Within SevenNet-0+D3(BJ) (machine-learned potential), V_La× in La2 O5 Zr1 (Cmcm) (relative to the pure elements, supercell of 32 atoms) is found to have a formation energy of 11.85 eV.
ordered Sn₀.₀₆₂₅Si₀.₉₃₇₅ (P3m1) was studied in r²SCAN, where its density of states within about 0.4 eV of the Fermi level equals 0.059 states/eV per atom.